1. Co2Fe3Ti [Cmmm], (100) surface plane, 4.0 Å thick film: DFT-PBE (remark: doubtful) vacuum work function 4.50 eV
2. PtPd5Ge3 [Amm2], (010) surface plane, 11.5 Å thick film: DFT-PBEsol vacuum work function 4.75 eV
3. ReW2, (001) thin film, ~13 Å slab cut parallel to {110} of the cubic parent structure, with Mo occupying the outermost W sites: DFT-r2SCAN vacuum work function 4.72 eV
4. AlCoRhTi [P4mm], (110) surface plane, 6.4 Å thick film: DFT-PBEsol vacuum work function 4.75 eV
5. MoTaSe4 [Cm], 2D sheet, thickness of 2 layers: DFT-r2SCAN vacuum work function 5.61 eV
6. beta-MgAgSb [P4/nmm], (100) surface plane, 8.9 Å thick film: DFT-PBE vacuum work function 3.74 eV
7. boron nitride, (110) thin film, t ≈ 8 Å, outermost B atoms replaced with Ga: DFT-PBEsol vacuum work function 3.14 eV
8. nickel monotelluride, (10-10) thin film, t ≈ 10 Å, outermost Te atoms replaced with Se: DFT-PBEsol vacuum work function 5.08 eV
9. distorted 1T-niobium(IV) telluride, (010) surface plane, 7.2 Å thick film: DFT-PBEsol vacuum work function 4.92 eV
10. Ge2Si3C3Sn2 [R3m], (11-20) surface plane, 5.4 Å thick film: DFT-r2SCAN vacuum work function 4.89 eV
11. zinc thioindate, substitutional lithium impurity at the zinc site (Li_Zn) in a sheet, 1 out of 4: DFT-PBEsol (remark: doubtful) vacuum work function 6.26 eV
12. PtIrSi2 [Pmc21], (010) surface plane, 6.1 Å thick film: DFT-PBE vacuum work function 3.81 eV